DFT results

- threefold-coordinated oxygen vacancy in HfO2 at Δμ(O) = −1.9 eV: hybrid DFT (HSE06) (remark: Fermi level 2 eV below the conduction edge) formation energy (E_form) 4.33 eV